DFT results

Calculations on BaLaTe2 (R-3m) with MACE-MPA-0 (machine-learned potential) yield a softest optical mode frequency at q = 0 (negative if unstable) of 78.59 cm^-1.